First-principles data

crystal  space group  system  method  remark  result
reaction Ru(cyclo[C(CHCH3)CHCHCHCH])(EtCp)* → Ru(EtCp)* + cyclo[C(CHCH3)CHCHCHCH]* on Ru(10-11)  -  -  harmonic transition-state theory on RPBE//rev-vdW-DF2  close to its periodic image, so may depend on the cell's size; no saddle, and the path may rise further  log₁₀ of the forward rate constant k<sub>f</sub> (s⁻¹) at 200 °C 1.7; log₁₀ of the forward rate constant k<sub>f</sub> (s⁻¹) at 300 °C 3.8; log₁₀ of the forward rate constant k<sub>f</sub> (s⁻¹) at 400 °C 5.3; log10 of the reverse rate coefficient in s⁻¹ per surface site at 300 °C, for unit coverages of the reacting species -7.3
the gas-phase dissociation GeMe2Cl2⁻ → GeMeCl2⁻ + CH3  -  -  ωB97M-V//ωB97X-D3(BJ)  not checked against measurements  dissociation energy at 0 K 1.11 eV
β-trisilicon tetranitride  -  interstitial Fe atom, net spin 2 μB at charge 0 and 3 μB at charge -1, in a metastable form at charge 0  DFT (r2SCAN)  a lower electronic state was found; such barriers missed their lab check, and real ones can be far lower  Marcus barrier for electron capture in charge state 0 1.16 eV; Marcus-theory energy barrier to hole capture, initial charge -1 0.52 eV
gas-phase dissociative electron attachment e⁻ + SiMeCl → SiMe + Cl⁻  -  -  PBE0-D3(BJ)//ωB97X-D3(BJ)  not checked against measurements  thermochemical threshold at 0 K 0.97 eV
perovskite superlattice with SrTiO<sub>3</sub> and BaZrO<sub>3</sub> layered parallel to the (111) plane  -  3 and 1 cation planes in turn, stress-free, space group R3  r2SCAN+rVV10  not checked against measurements  average bond length at the Zr sites 2.073 Å; minimum Zr bond distance d<sub>min</sub> 2.059 Å; effective CN of Zr atoms 6; maximum atomic displacement of Zr relative to its ideal position 0.04 Å; maximum atomic displacement of O relative to its ideal position 0.20 Å
unsupported ultrathin film of alpha-phase Al<sub>2</sub>O<sub>3</sub> (corundum, R-3c) consisting of 8 cation layers parallel to (0001)  -  indexed on a 4.8 × 4.8 × 13.0 Å cell, with 1 HCl taken up on each face per 20 Å² cell  r2SCAN+rVV10  not checked against measurements  interlayer spacing between cation layers 1 and 2 (numbered from the surface, averaged over both faces) 1.996 Å; interlayer spacing between cation layers 2 and 3 (numbered from the surface, averaged over both faces) 2.212 Å; interlayer spacing between cation layers 3 and 4 (numbered from the surface, averaged over both faces) 2.159 Å; interlayer spacing between cation layers 4 and 5 (numbered from the surface, averaged over both faces) 2.157 Å
wurtzite Al0.75Sc0.25N with Ge on 12.5% of the cation sites and compensating vacancies on 4.17% of the cation sites  -  stress-free, one quasi-random Al28Sc12Ge6N48 cell  DFT (LDA)  the same calculation in r2SCAN+rVV10 missed its lab check  optical dielectric constant normal to the c-axis 5.32; high-frequency dielectric constant parallel to the c axis 5.57
Pt(111) with 0.9×10¹⁴ F/cm² on its terrace  -  etch step *PtF + *F → PtF2(g) (the Pt is an adatom, and takes F from the terrace), 1.07 nm² cell  r2SCAN+rVV10  not checked against measurements; its electronic state is in doubt; the product is barely a minimum  reverse barrier from the adsorbed products 0.01 eV
surface reaction IrCl₃(ads) + H(ads) → IrCl₂(ads) + HCl(ads) on Si-terminated IrSi(011) (lattice parameters b < a < c)  -  -  harmonic transition-state theory on RPBE//rev-vdW-DF2  a bond is so stretched that an adsorbate may be little more than its pieces; a lower path, on which other bonds change too, may exist  log₁₀(k<sub>1</sub>/s⁻¹), forward step, per site with θ = 1 for each adsorbed reactant, T = 200 °C 4.8; log₁₀(k<sub>1</sub>/s⁻¹), forward step, per site with θ = 1 for each adsorbed reactant, T = 300 °C 6.4; log₁₀(k<sub>1</sub>/s⁻¹), forward step, per site with θ = 1 for each adsorbed reactant, T = 400 °C 7.4
cubic Y2O3  Ia-3  Ir on Y's site, on the 8a site with 6 O neighbours at a mean 2.28 Å  r2SCAN with HSE06 band edges  such peaks were too low in GaN  emission peak energy for radiative electron capture in charge state +1 2.21 eV
scandium and niobium co-doped ZrO<sub>2</sub>, antipolar orthorhombic phase (Pbca), at 12.5% and 12.5% of cation sites, respectively  -  stress-free, one quasi-random Zr24Sc4Nb4O64 cell  DFT (r2SCAN)  not checked against measurements  smallest of the three pseudocubic lattice parameters 5.011 Å; second-longest pseudocubic lattice parameter 5.073 Å; longest pseudocubic lattice constant 5.239 Å
bare m-HfO<sub>2</sub>(001) surface  -  ordered monolayer of the carboxylic acid C19H38O2 (R-COOH → RCOO* + H*, R = octadecyl, H* on a surface anion)  BEEF-vdW on rev-vdW-DF2 geometries  not checked against measurements; a small difference, which magnifies errors; at one density or more, includes a rearrangement of the surface  incremental reaction energy per added molecule (2.53 → 3.79 nm⁻², negative if exothermic) -2.2 eV
S at the coincidence boundary between Rh (111) and TiN (001)  -  one solute atom per 1.00 nm², matched at 16:11 surface cells, rotated by 4.3°, TiN strained by 2.4% and -0.8%  DFT (r2SCAN)  not checked against measurements; an idealized interface, with no sites tried inside the TiN; the host has moments that may be an artifact  solute segregation energy to the free Rh fracture surface relative to a substitutional site in bulk Rh (negative if bound) -3.52 eV
Zr-substituted anatase TiO<sub>2</sub> (1 Zr on Ti sites per 8 formula units)  -  (101) film at +2% biaxial strain, space group P1, the ideal anatase cell's axes, single domain at 0 K and fixed strain  DFT (PBEsol)  the same calculation in r2SCAN+rVV10 missed its lab check; the cell is polar, so this may be a frozen ferroelectric's response  effective dielectric constant perpendicular to the film plane over a ±1 MV/cm field range 56.9; electric-field-induced polarisation at 1 MV/cm along the stiffer of the two film-normal directions 4.87 μC/cm²; out-of-plane energy storage density at 1 MV/cm (stiffer polarity) 2.38 J/cm³
asymmetric 43.2° grain boundary (5 -8 4)/(-10 -2 1) (Σ35) in L12 Ni3Si  -  -  DFT (r2SCAN)  may depend on the cell's size; without spin, though a magnetic state lies lower  interface excess volume per area 0.27 Å; minimum Si-Si internuclear distance 2.63 Å; minimum Si-Ni distance 2.10 Å; minimum Ni-Ni internuclear distance 2.28 Å
adsorbed C<sub>2</sub>H<sub>2</sub> on Al/Sc-terminated Al<sub>3</sub>Sc(111)  -  -  rev-vdW-DF2  this method missed its lab check  adsorption energy (negative values indicate binding) -2.35 eV; formation energy ΔE<sub>f</sub> with respect to gaseous CH<sub>4</sub> and H<sub>2</sub> 2.15 eV
Cu at the Mo(110)/β-Si<sub>3</sub>N<sub>4</sub>(0001) coincidence interface  -  one solute atom per 1.05 nm², matched at 15:2 surface cells, rotated by 19.5°, Si3N4 strained by 3.6% and 1.5%  DFT (r2SCAN)  not checked against measurements; an idealized interface, with no sites tried inside the Si3N4; the fracture surfaces are metastable; may not be fully relaxed  solute segregation energy to the free Mo fracture surface relative to a substitutional site in bulk Mo (negative if bound) -0.87 eV
gaseous acac  -  name: the neutral radical of the acetylacetonato ligand  r2SCAN-D4//ωB97X-D3(BJ)  not checked against measurements  ionisation energy (vertical) 9.04 eV; adiabatic IP (cation undergoes rearrangement) 8.42 eV; vertical electron affinity EA_v 2.44 eV; VDE (anion) 2.92 eV
zinc blende gallium monoarsenide  -  interstitial Ge atom, in the lowest form on its migration path  DFT (PBEsol)  the same calculation in r2SCAN missed its lab check  relaxation volume for q = +2, E<sub>F</sub> at the VBM 23.0 Å^3; relaxation volume in charge state +2 with the Fermi level at the conduction band minimum 57.2 Å^3
atomic O adsorbed on α-cristobalite SiO2(101) with 4.9 NH2 per nm²  -  coverage 0.61 per nm², reacted: NOH2 (with NH2 from the surface, on Si)  r2SCAN+rVV10  not checked against measurements; the surface is metastable, as it has a lower form; other products may be lower  reactive adsorption energy relative to the gas-phase molecule (negative = exothermic) -3.17 eV
V_O defect in amorphous InGaZnO<sub>4</sub> generated with a cooling rate of 3 K/ps  -  mean over sites  HISS  a learned potential made the glass; not checked against measurements; leaves out sites that trap nothing, so probably too deep for the whole film; some of its traps are shallow in r2SCAN, and may ionise in a larger cell  transition level (0/+2) below E<sub>c</sub> 0.20 eV; +2/0 defect level depth below the conduction band edge (positive = below E<sub>C</sub>), after any hop to a lower-energy site in each charge state 0.07 eV; depth of the +2/0 charge-transition level below the conduction-band minimum, same site for both charge states 0.48 eV
2H-tungsten(IV) sulfide  -  vacancy on the W sublattice, 2H polytype, at the measured lattice, charge 0, atom: S with 2 W at 2.34 to 2.39 Å, 2.4 Å from the defect  DFT (r2SCAN)  -  ground-state partial charge on sulfur from Bader analysis -0.60 e; change in S Bader charge relative to the perfect crystal 0.08 e
amorphous In-Ga-Zn-O (In:Ga:Zn = 3:1:2)  -  Zn atom (neighbours O at 1.94, 1.96 and 2.00 Å; H at 1.68 Å; nearest metal Zn at 3.06 Å; 1.68 Å from the defect) at an O vacancy holding one H (charge +1; as H on metal; the missing O was bonded to 3 In and 1 Zn; nearest metals Zn at 1.7 Å, In at 2.2 Å, In at 2.5 Å, In at 2.6 Å and In at 3.4 Å)  HSE06 ΔSCF on r2SCAN geometries  not checked against measurements; a learned potential made the glass; includes a lasting rearrangement of the glass; without the cell's charged background, about 0.2 eV higher per unit of positive charge  XPS chemical shift ΔE<sub>b</sub> of the Zn 2p level relative to its mean in the defect-free film 0.40 eV
Cu  Fm-3m  free-standing 3.1 nm thick (111) film, 15 atomic layers  RPBE on rescaled r2SCAN geometries  this method missed its lab check on elements' work functions  work function 4.58 eV
N dopant at the O site of amorphous In-Zn-O with cation ratio In:Zn = 2:1  -  at an O site originally bonded to Zn at 1.94 Å, Zn at 2.03 Å, In at 2.19 Å, In at 2.20 Å  hybrid DFT (HSE06)  a learned potential made the glass; not checked against measurements, and a related check on crystals missed; a single hole may be bound too weakly; one site in one model  donor ionization energy (0/+1) 0.40 eV; acceptor level (-1/0) below E<sub>c</sub> 0.55 eV; donor level (0/+1) above E<sub>v</sub> 1.50 eV; acceptor ionization energy (-1/0) 1.34 eV
aqueous cleavage of the Ge-O bond of Ge(GeH3)3-OH (a cluster model of germanium) by HF with H3O⁺  -  3 further explicit waters, etchant at 1 mol/L, its parts already together, associative path  B3LYP-D4/C-PCM  this method missed its lab check  ΔG(lower → upper point) at T = 25 °C using the barrier-determining pair from ωB97M-V 15.8 kJ/mol
normal spinel magnesium aluminium oxide  -  N substituting for O  DD-RSH-CAM  an unsure finite-size correction; the carriers may be the host's own; a charge may not be stable; the host's gap may be too wide; this method missed its lab check  transition level (+4/+5) above E<sub>v</sub> 0.88 eV; transition level (+4/+5) below E<sub>c</sub> 8.35 eV
an antiparallel bilayer of SnSe2 in AbC AcB stacking  -  under a vertical pressure of 4 GPa, sites lettered from the bottom, anions in capitals  optB86b-vdW  not checked against measurements  absolute VBM position (referenced to the vacuum above) -5.889 eV; conduction band edge with respect to the vacuum level above the slab -5.419 eV
polar o-phase Hf<sub>0.5</sub>Zr<sub>0.5</sub>O<sub>2</sub> (Pca2_1) doped with Y on 6.25% of cation sites, with 1.56% of the O sites vacant for charge compensation and a further 1.56% vacant uncompensated  -  stress-free, one quasi-random Hf15Zr15Y2O62 cell, uniform polarization reversal with oxygen crossing the cation planes, through Pbcm  r2SCAN+rVV10  -  transition-state cell volume normalized per cation site 32.85 Å^3; theoretical energy band gap (at the transition state) 1.03 eV
amorphous In-Ga-Zn oxide (In:Ga:Zn = 2:1:1)  -  Zn atom (bonded to 3 O; to 4 O without the defect; 1.57 Å from the defect) at an O vacancy holding one H (charge -1; as H on metal; the missing O was bonded to 1 Ga and 2 Zn; nearest metals Zn at 1.6 Å, Ga at 1.6 Å, Zn at 2.2 Å, Zn at 2.6 Å and In at 3.3 Å)  LAK on r2SCAN geometries  such values missed their lab check; a learned potential made the glass; the structure isn't a minimum in HSE06; it may ionize in a larger cell; metals trap two of the electrons, and in HSE06 such forms are almost never as stable as charge +1  ⁶⁷Zn NQCC (C_Q) 30.3 MHz
indium zinc oxide (amorphous, 1 In per 3 Zn)  -  O atom (neighbours Zn at 1.88 Å (which has 3 O), Zn at 2.06 Å (4 O), Zn at 2.06 Å (4 O), In at 2.19 Å (6 O)), defect-free, quenched sample 4, 1 eV broadening, energy scale calibrated to ZnO's measured peak  r2SCAN with half a core hole  not checked against measurements; a learned potential made the glass  X-ray absorption cross-section σ at O K-edge peak 1 of 3 0.85 Mb; O K-edge absorption cross section at the 2nd of 3 peaks 1.17 Mb; oxygen K-edge X-ray absorption cross section at peak 3 of 3 0.43 Mb
a 4-layer stack of InSe in AbbA CaaC BccB CbbC stacking  -  sites lettered from the bottom, anions in capitals  r2SCAN+rVV10  -  lattice constant set equal to that of the freestanding monolayer 4.005 Å